Simulation summary

When O at a substitutional site complexed with Sn at a substitutional site in cubic diamond (carbon) (+1 charge state, S = 1/2, symmetry close to Cs) is calculated with DD-PBE0 on HSE06 geometries, the net spin on all the C atoms is 0.90 electrons, the net spin on all the O atoms is 0.09 electrons and the net spin on all the Sn atoms is 0.01 electrons.